We ran r²SCAN on r²SCAN+rVV10 geometries on a surface O atom (bonded to Hf, and to W of the adsorbate; 1.1 Å above the adsorbate-free surface's top heavy atom) beside intact adsorbed WF6 on bare m-HfO₂(001) surface (at a coverage of 0.95/nm²) (remark: the surface is metastable, as it has a lower form; at best metastable, as a reacted form is lower; a bond of the surface opens; less sure, as electrons probably drifted into a level that the hole pulls down) and found that its Bader charge on core-ionised O, counting the hole's positive charge is -0.56 e.

We ran r²SCAN on r²SCAN+rVV10 geometries on a surface O atom (bonded to 3 Zr, and to Si of the adsorbate; 0.8 Å below the adsorbate-free surface's top heavy atom) beside intact adsorbed Si(OEt)4 on OH-terminated m-ZrO₂(1̄11) (4.5 bridging OH nm⁻²) (at a coverage of 0.75/nm²) (remark: a bond of the surface opens) and found that its O Bader charge (ground state) is -1.47 e and its Bader charge on core-ionised O, counting the hole's positive charge is -0.88 e.

We ran r²SCAN on Al on Ga's site next to Ti on Ga's site in β-Ga2O3 (space group C2/m) (charge +1, on the Ga site with 6 O at 1.94 to 2.07 Å, atom: O with 1 Ga at 1.88 Å, 1 Ti at 1.89 Å and 1 Al at 1.96 Å, 1.9 Å from the defect) and found that its net Bader charge on O in the ground state is -1.31 e and its O Bader charge variation ΔQ with respect to the perfect lattice is -0.01 e.

We ran r²SCAN on r²SCAN+rVV10 geometries on a surface O atom (bonded to C and Si, and to Al of the adsorbate; 0.9 Å below the adsorbate-free surface's top heavy atom) beside reacted AlCl3 (split into AlCl2 (on O) and CH3Cl (with CH3 from the slab, with no bond to the surface)) on (101) facet of SiO₂ in the α-cristobalite phase capped with 4.9 OCH₃ per nm² (at a coverage of 0.61/nm²) (remark: other products may be lower) and found that its O Bader charge (ground state) is -1.43 e and its Bader charge on core-ionised O, counting the hole's positive charge is -0.83 e.

When an O atom (bonded to C, and to 2 La of the surface) of intact adsorbed acetic acid on clean h-La₂O₃(0001) surface (at a coverage of 0.83/nm²) is calculated with r²SCAN on r²SCAN+rVV10 geometries (remark: at best metastable, as a reacted form is lower), the O Bader charge (ground state) is -1.30 e.

When a Ni-for-Ti substitution in anatase titanium dioxide (space group I4₁/amd) (charge state 0) is calculated with r²SCAN (remark: metastable, as the same atoms form a lower defect), the O Bader charge (mean of 6 atoms, 1.9 Å from defect centre) is -1.03 e, the Ti Bader charge (mean of 4 atoms, 3.0 Å from defect centre) is 2.34 e, the Ti Bader charge (mean of 2 atoms, 3.7 Å from defect centre) is 2.34 e, the Ti Bader charge (mean of 2 atoms, 3.8 Å from defect centre) is 2.34 e, the Bader effective charge of an individual O atom at a distance of 3.9 Å from the defect center is -1.17 e and the O Bader charge (mean of 2 atoms, 4.2 Å from defect centre) is -1.17 e.

We ran r²SCAN on r²SCAN+rVV10 geometries on a surface O atom (bonded to H and Al, and to Si of the adsorbate; donating an H bond to Cl; 0.2 Å above the adsorbate-free surface's top heavy atom) beside reacted SiCl4 (split into Cl3Si (on O) and Cl (on Al)) on Al₂O₃(11̄02) (α phase, hydroxylated, terminal OH: 4.1 nm⁻², bridging OH: 4.1 nm⁻²) (at a coverage of 0.82/nm²) (remark: other products may be lower) and found that its O Bader charge (ground state) is -1.53 e and its Bader charge on core-ionised O, counting the hole's positive charge is -0.90 e.

When a B–Ti defect pair (B(Mg)–Ti(Mg)) in MgO (magnesium oxide) (space group Fm3̄m) (charge state +3) is calculated with r²SCAN, the O Bader charge (mean of 2 atoms, 1.6 Å from defect centre) is -1.44 e, the Bader effective charge of an individual O atom at a distance of 1.9 Å from the defect center is -1.66 e, the Bader effective charge of an individual O atom at a distance of 2.5 Å from the defect center is -1.54 e, the O Bader charge (mean of 3 atoms, 2.7 Å from defect centre) is -1.65 e, the Bader effective charge of an individual O atom at a distance of 2.9 Å from the defect center is -1.52 e and the Mg Bader charge (mean of 2 atoms, 3.6 Å from defect centre) is 1.66 e.

We ran r²SCAN on r²SCAN+rVV10 geometries on a surface O atom (bonded to Zn, and to Si of the adsorbate; accepting 2 H bonds from O; 0.1 Å above the adsorbate-free surface's top heavy atom) beside the adsorbed product of the step O-H* + Si2Cl6 → O-Si(SiCl3)Cl2* + HCl (SiCl3 = trichlorosilyl) on hydroxylated wurtzite ZnO(101̄0) slab with surface densities of 3.0 terminal OH, 3.0 bridging OH and 3.0 H₂O per nm² (at a coverage of 0.75/nm²) (remark: the product may have lower forms) and found that its O Bader charge (ground state) is -1.50 e and its Bader charge on core-ionised O, counting the hole's positive charge is -0.88 e.